Computed values

With HSE06 (relaxed in HSE06), we obtain for H interstitial in amorphous In-Mg-Zn-O (In:Mg:Zn = 3:1:2) (mean value over the sites) (remark: a learned potential made the glass; not checked against measurements; some of its traps are shallow in r2SCAN, and may ionise in a larger cell) an energy as a hydroxyl beside two trapped electrons less that as a hydride (charge -1) of -0.55 eV.